DFT results

r²SCAN and r²SCAN+rVV10 run on CaSr2S3 in Immm finished: highest polar longitudinal optical phonon frequency = 317 1/cm
r²SCAN+U run on Mn3V2O8 in Cmce, at 300 K finished: phonon frequency below which 50% of the heat is carried = 62 1/cm, phonon frequency below which 90% of the heat is carried = 150 1/cm
r²SCAN+rVV10 and HSE06 run on CuS2O6F2 in P-1 finished: strongest infrared line wavenumber = 1170 1/cm, intensity of the strongest infrared line = 2192 km/mol, combined IR intensity of all vibrational modes = 5760 km/mol, highest polar longitudinal optical phonon frequency = 1371 1/cm
r²SCAN+U and HSE06 run on MoY2CaO6 in P1 (remark: signs depend on the cell's orientation) finished: piezoelectric coefficient e11 = -0.07 C m⁻², piezoelectric coefficient e12 = 0.32 C m⁻², piezoelectric coefficient e13 = 0.01 C m⁻², piezoelectric coefficient e14 = 0.13 C m⁻², piezoelectric coefficient e15 = -0.19 C m⁻², piezoelectric coefficient e16 = 0.04 C m⁻²
r²SCAN run on LaIrIn5 in P4/mmm finished: phonon free energy at 50 K = 19 meV atom⁻¹, phonon free energy at 100 K = 12 meV atom⁻¹, phonon free energy at 200 K = -16 meV atom⁻¹, phonon free energy at 298 K = -56 meV atom⁻¹, phonon free energy at 600 K = -222 meV atom⁻¹, phonon free energy at 1000 K = -502 meV atom⁻¹
HSE06 run on perovskite InLaO3, O 1s core electrons finished: binding energy relative to the valence band maximum = 526.27 eV
r²SCAN+rVV10 run on BiAuO3 in Pnma, at 600 K finished: median v_g of heat-carrying phonons along the direction of lowest κ = 1.1 km s⁻¹, median heat-carrier lifetime in the least thermally conductive direction = 8.3 ps
r²SCAN run on Ga2CaO4 in Pna21 finished: root-mean-square displacement of Ca along one axis at 298 K = 0.093 Å, root-mean-square displacement of Ga along one axis at 298 K = 0.079 Å, root-mean-square displacement of O along one axis at 298 K = 0.098 Å
r²SCAN + spin-orbit coupling run on BiLuO4 in C2/c, hole transport (remark: The undoped crystal's own electrons and holes change the coefficient by 10 μV/K or more up to 10¹⁹ per cm³ at 900 K, and the second set's often at heavier doping and lower temperature too. Those values, of which some even have their sign reversed, hang on the gap, and on giving electrons and holes the same relaxation time. r2SCAN usually makes a gap too narrow. HSE06 gives these bands a gap of 2.07 eV) finished: thermoelectric power at 900 K and a carrier density of 1e+18 cm⁻³ = -208 μV/K, thermoelectric power at 900 K and a carrier density of 1e+19 cm⁻³ = 606 μV/K, thermoelectric power at 900 K and a carrier density of 1e+20 cm⁻³ = 451 μV/K, thermoelectric power at 900 K and a carrier density of 1e+21 cm⁻³ = 258 μV/K
r²SCAN + spin-orbit coupling run on RhSbS4 in C2/m (remark: The undoped crystal's own electrons and holes change the coefficient by 10 μV/K or more up to 10¹⁸ per cm³ at 900 K, and the second set's often at heavier doping and lower temperature too. Those values hang on the gap, and on giving electrons and holes the same relaxation time. r2SCAN usually makes a gap too narrow. HSE06 gives these bands a gap of 1.69 eV) finished: thermopower S (undoped, T = 600 K) = 371 μV/K, thermopower S (undoped, T = 900 K) = 244 μV/K
HSE06 + spin-orbit coupling run on Ca3Al2P4 in C2/c finished: intrinsic electrical conductivity in the most conductive direction divided by the relaxation time at 900 K = 4.9e-05 ×10¹⁸ per Ω m s, σ_2/τ (undoped, 900 K) = 2.1e-05 ×10¹⁸ per Ω m s, σ/τ (no doping, third principal direction, T = 900 K) = 1.6e-05 ×10¹⁸ per Ω m s
HSE06 run on RhGaS3 in Pnma finished: electronic part of the relative permittivity (ε_el) = 6.92, refr. index = 2.63, birefringence = 0.498, normal-incidence reflectivity from ε_∞ = 0.202, electronic contribution to the polarizability = 16.5 Å³ per formula unit